Calculated properties

crystal  system  method  remark  result
a free-standing (011) film of 7 cation layers cut from antipolar orthorhombic (Pbca) HfO2  indexed on a 10.0 × 5.2 × 5.0 Å cell, bare  r²SCAN+rVV10  not checked against measurements  mean d(M–O_2c) at the surface 2.00 Å; average q$_{Bader}$ of surface O bound to 2 cations -1.26 e; mean d(M–O_3c) at the surface 2.13 Å; average q$_{Bader}$ of surface O bound to 3 cations -1.32 e
free-standing GeO$_2$(110) (α-PbO$_2$-type parent phase, Pbcn, No. 60, thickness of 3 cation layers)  indices based on a 4.3 × 5.3 × 4.8 Å unit cell, bare surfaces  r²SCAN+rVV10  not checked against measurements  mean d(M–O_2c) at the surface 1.81 Å; average q$_{Bader}$ of surface O bound to 2 cations -1.20 e; mean d(M–O_3c) at the surface 1.89 Å; average q$_{Bader}$ of surface O bound to 3 cations -1.27 e
free-standing TiO$_2$(100) (α-PbO$_2$-type parent phase, Pbcn, No. 60, thickness of 8 cation layers)  indices based on a 4.5 × 5.5 × 4.9 Å unit cell, bare surfaces  r²SCAN+rVV10  not checked against measurements  mean d(M–O_2c) at the surface 1.82 Å; average q$_{Bader}$ of surface O bound to 2 cations -1.04 e; mean d(M–O_3c) at the surface 1.96 Å; average q$_{Bader}$ of surface O bound to 3 cations -1.19 e
slab model of the monoclinic Hf$_{0.5}$Zr$_{0.5}$O$_2$ (100) surface (P21/c, free-standing, 6 cation layers)  Hf/Zr alternating plane by plane, 2×1 in-plane cell, unpassivated  r²SCAN+rVV10  not checked against measurements  mean d(M–O_2c) at the surface 1.97 Å; average q$_{Bader}$ of surface O bound to 2 cations -1.21 e; mean d(M–O_4c) at the surface 2.24 Å; average q$_{Bader}$ of surface O bound to 4 cations -1.38 e
polar o-phase (Pca21) ZrO$_2$ (101) film with 8 layers of metal ions and vacuum on both sides  polar along c, unpassivated, lateral cell optimized, areas and face polarities as cut  r²SCAN+rVV10  not checked against measurements; the film left that phase as it relaxed, and what it became depends on the search  average bond length d$_{avg}$ of O coordinated to 2 metal atoms at the surface with negative polarization charge 2.04 Å; mean net atomic charge from Bader analysis for oxygen bonded to 2 cations on the face at the negative end of the polarisation -1.25 e; average bond length d$_{avg}$ of O coordinated to 3 metal atoms at the surface with negative polarization charge 2.14 Å; mean net atomic charge from Bader analysis for oxygen bonded to 3 cations on the face at the negative end of the polarisation -1.31 e
unsupported ultrathin film of rutile-phase SnO$_2$ (P42/mnm) consisting of 6 cation planes parallel to (101)  in-plane lattice constants optimized, areas taken before relaxation, unpassivated  r²SCAN+rVV10  not checked against measurements  mean d(M–O_2c) at the surface 1.98 Å; average q$_{Bader}$ of surface O bound to 2 cations -1.20 e; mean d(M–O_3c) at the surface 2.11 Å; average q$_{Bader}$ of surface O bound to 3 cations -1.27 e
a free-standing (100) film of 5 cation layers cut from θ (C2/m) Al2O3  indexed on a 11.8 × 2.9 × 5.6 Å cell, bare  r²SCAN+rVV10  not checked against measurements  ⟨d$_M$–O⟩ for μ_2-O at the higher-E$_{vac}$ surface 1.67 Å; average Bader charge of O bonded to 2 cations at the surface with the higher vacuum level -1.62 e; ⟨d$_M$–O⟩ for μ_3-O at the higher-E$_{vac}$ surface 1.86 Å; average Bader charge of O bonded to 3 cations at the surface with the higher vacuum level -1.67 e; ⟨d$_M$–O⟩ for μ_4-O at the higher-E$_{vac}$ surface 1.93 Å; average Bader charge of O bonded to 4 cations at the surface with the higher vacuum level -1.69 e